Calculated properties

crystal; symmetry; case; method; remark; result; experimental value
ReMo₄Si₃; I4/mcm; -; DFT-r2SCAN; -; "shear modulus 122 GPa; modulus of elasticity 318 GPa"; -
InAl3As4; Pmn21; -; r2SCAN+rVV10; -; bulk modulus B0 73 GPa; -
(100)-oriented Na₃BSe₃ surface; P2₁/c; -; DFT-r2SCAN; -; E_surf 0.2 J/m²; -
Ir₂PrSi₂; I4/mmm; -; DFT-r2SCAN; -; V/N 17 Å^3/atom; -
NaAs; P4/mmm; -; DFT-r2SCAN; -; "spectral width of the transparent region above the lowest plasmon frequency 0.46 eV; width of the hyperbolic energy window 3.28 eV; C*ab 1; lightness index L* 87; a* (CIE 1976 L*a*b*) 0.00; b* value -1"; -
Pb₃Y; I4/mmm; -; DFT-r2SCAN; -; ΔHf -0.3 eV per atom; Pb3Y (Pm-3m): formation enthalpy = -112.1 kJ/mol (direct isoperibol calorimetry)
GaAl4B6; R-3m; spin-orbit: if heavy; phonons alone in r2SCAN, at 300 K; -; "intrinsic (phonon-limited) resistivity ρe-ph at room temperature (r²SCAN plus SOC correction, if any) 7.71 micro-ohm cm; r2SCAN electron mean free path at room temperature, including any spin-orbit correction 13.5 nm"; -
GaIn₃Se₃; Pnnm; -; DFT-HSE06; -; theoretical band gap Eg 0.9 eV; -
YAsO₃; P4₁2₁2; -; r2SCAN+rVV10; -; "shear modulus 39 GPa; modulus of elasticity 104 GPa"; -
CaGe₅P₆Se₁₈; P1; -; DFT-HSE06; -; theoretical band gap with SOC 2.25 eV; -
Sn₂Bi₅O₁₂; C2/m; -; DFT-r2SCAN; the magnetic order is undecided; net magnetization 0.0 μB per atom; -
Nb₂TiMgBa₄O₁₂; R3̄m; -; DFT-r2SCAN; -; V/N 13 Å^3/atom; -
PtCuLa₄Ba₂O₁₀; Cmmm; -; r2SCAN+U; without scattering by spins; "κph,a (300 K, r2SCAN+U BTE) 2.42 W/m·K; r2SCAN+U phonon thermal conductivity in the b direction at room temperature from the Boltzmann transport equation 2.35 W/m·K; c-axis lattice thermal conductivity at room temperature from the Boltzmann transport equation with r2SCAN+U 2.87 W/m·K; lattice thermal conductivity along the most conductive direction at room temperature (BTE, r2SCAN+U) 2.87 W/m·K; average lattice thermal conductivity of the isotopically pure crystal at room temperature (BTE, r2SCAN+U) 2.55 W/m·K"; -
GaInAu₂Te₄; Pccm; -; AMSET without the carriers' screening of phonons (r2SCAN's bands fitted to HSE06's, with spin-orbit coupling); -; "μp at 600 K from AMSET 10 cm²/(V s); peak thermoelectric power factor (PF) for holes calculated with AMSET at 600 K 18.6 μW/(cm K²); S (AMSET, p = 10¹⁹ cm⁻³, T = 600 K) 515 uV/K; maximum p-type thermoelectric figure of merit at 600 K (assumed κL) 0.77; AMSET hole mobility along the second-best axis at 600 K 8 cm²/(V s); polar optical phonon scattering rate of holes in the pure crystal at 600 K 97.7 per ps"; -
(001)-oriented Ga₂La₂PbSrO₈ surface; P2₁; -; DFT-r2SCAN; -; E_surf 1.0 J/m²; -
(C₂H₆)(CH₄)(AsClF₂)·2HF; P1; -; r2SCAN+rVV10; -; ΔHf -0.8 eV per atom; -
Hf₂GaInN₂Cl₂; P3̄; -; r2SCAN+rVV10; -; "mass density 7.05 g/cm3; energy relative to competing phases 53 meV atom⁻¹; cohesion energy 5.50 eV per atom; N(EF) 0.15 per eV per atom"; -
La3Pd3Se4; I-43d; -; DFT-r2SCAN; -; net magnetization 0.0 μB per atom; -
SnCdAg₂Te₄; I4̄; temperature: 300, mass of: Sn, mass: 28.1; Boltzmann equation in r2SCAN, with Sn's mass set to 28.1; -; "off-diagonal share of the phonon thermal conductivity at room temperature from r2SCAN Boltzmann transport with one atomic species assigned a different mass 6.23 %; four-phonon contribution to the total scattering rate of heat-carrying phonons at room temperature with one element's mass modified (BTE, r2SCAN) 30.8 %; mean free path Λ50 at which the normalized cumulative κ_lat reaches 0.5 (r²SCAN BTE, one element's mass modified, T = 300 K) 102.6 nm; a-axis lattice thermal conductivity κ_lat at room temperature with mass substitution on one element (r2SCAN, phonon BTE) 1.29 W/m·K; κl,b (300 K, BTE, r2SCAN, mass substitution on one element) 1.29 W/m·K; κL along c at room temperature (r2SCAN BTE, mass of one atomic species changed) 1.29 W/m·K"; -
CuLi₂H₃; Immm; -; DFT-r2SCAN; -; "shear modulus 35 GPa; modulus of elasticity 84 GPa"; -
ZnAl2S4; Fd-3m; -; r2SCAN+rVV10; -; ΔHf -1.2 eV per atom; -
Cu₃Ge₂Si₃P₆; I4̄3m; -; DFT-r2SCAN; -; "shear modulus 56 GPa; modulus of elasticity 137 GPa"; -
VTiC₂; Pmmn; spin-orbit: if heavy; isotropic Eliashberg theory in r2SCAN; -; r2SCAN superconducting transition temperature from isotropic Eliashberg theory including any spin-orbit correction 12.3 K; -
Ta₂Au₃Cu₃Se₈; C222; -; DFT-HSE06; -; net magnetization 0.0 μB per atom; -